- amorphous Si3N4 with 4.3 NH2 and 4.3 NH per nm², reaction C6H4N3* + H* → benzotriazole at a full inhibitor layer of benzotriazole (bound by benzotriazole + NH2* → C6H4N3* + NH3; 3.4 per nm²), 1.16 nm² cell: r2SCAN+rVV10 (remark: this method missed its lab check on layers' densities and losses; its edge-sharing tetrahedra may be unusually reactive; one patch of a glass that a learned potential made; the slab has a lower form) reaction energy to the adsorbed products 3.26 eV, ΔE_rxn to the separated products 3.75 eV, energy of desorption of the volatile product 0.49 eV
- a regular Hf-O bond near the interface of amorphous HfO2 on amorphous In2O3, 2.0 Å into the amorphous HfO2 from interface 1, total charge 0, reaction: among the atoms of Hf-O + HF, a step that breaks O-H and forms O-H: HSE06 (remark: one path at one site in one model; a more direct path may be much lower; an end point may not be fully relaxed; more than one step, with one saddle converged; not checked against measurements) energy at the top of the minimum-energy path relative to the unreacted neutral site and isolated HF -0.05 eV